r²SCAN on r²SCAN+rVV10 geometries predicts that a surface Hf atom (bonded to 4 F and 4 O; 2.2 Å below the adsorbate-free surface's top heavy atom) beside intact adsorbed EtCOOH on fluorinated (-111) facet of m-HfO2 (θ_F = 18.3 nm⁻²) (areal coverage of 0.76 per square nanometer) (remark: the surface is metastable, as it has a lower form; a bond of the surface opens) has a Bader charge on Hf in the ground state of 2.73 e and a q_Bader(Hf) with the core hole (hole charge included) of 2.92 e.